Crystal & Symmetry & Method & V_zz at the Li nucleus [×10²¹ V/m²] & EFG asymmetry parameter η at the Li site & Magnitude of e²qQ/h at the Li site [MHz] & Highest pure quadrupole resonance frequency of lithium [MHz] & V_zz at the Al nucleus [×10²¹ V/m²] & EFG asymmetry parameter η at the Al site \\
\hline
LiAlPo2 & I-42d & r²SCAN+rVV10 & 0.05 & 0.00 & 0.049 & 0.024 & 0.193 & 0.00 \\